Computed values

Compound; Symmetry; Method; Bulk modulus [GPa]
Zn2ScSbO6; R3, #146; r2SCAN meta-GGA; 189
CuAl2SbTe2; I-4m2, #119; r²SCAN+rVV10; 58
rubidium scandium telluride (RbScTe2); I4/mcm, #140; r²SCAN+rVV10; 20
Ga4SnSb2Se; I-42m, #121; r²SCAN+rVV10; 53